{"formula": "Hf3Bi2Sb", "sg": "Cmcm", "xc": "r2SCAN+rVV10", "formation energy per atom [eV/atom]": -0.42}